formula  symmetry  method  cell volume per atom [A^3/atom]
MgPt2Sn3  Pn-3m  r²SCAN  21.4